{"formula": "Lu3GaInN5 (lutetium gallium indium nitride)", "sg": "No. 44", "xc": "r2SCAN", "atomic volume [Å³ per atom]": 13}
{"formula": "LiBaInSb2 (lithium barium indium antimonide)", "sg": "No. 119", "xc": "r2SCAN", "atomic volume [Å³ per atom]": 30}
{"formula": "Hf2CrN3 (hafnium chromium nitride)", "sg": "No. 71", "case": "+0.75% biaxial strain in the (001) plane", "xc": "MACE-MPA-0 (machine-learned potential)", "atomic volume [Å³ per atom]": 11}
{"formula": "intermetallic MoRhCu", "sg": "No. 44", "xc": "PBEsol", "atomic volume [Å³ per atom]": 13}
{"formula": "CaAg2GaGe (calcium silver gallium germanide)", "sg": "No. 107", "xc": "PBEsol", "atomic volume [Å³ per atom]": 20}
{"formula": "Mn3PdC", "sg": "Pm-3m", "xc": "HSE06", "remark": "not the ground state", "atomic volume [Å³ per atom]": 14}
{"formula": "Al3B2P3As2", "sg": "No. 160", "case": "+0.75% biaxial strain in the (0001) plane", "xc": "PBEsol", "atomic volume [Å³ per atom]": 18}
{"formula": "Ba2SH2", "sg": "No. 164", "xc": "r2SCAN+D3(BJ)", "atomic volume [Å³ per atom]": 26}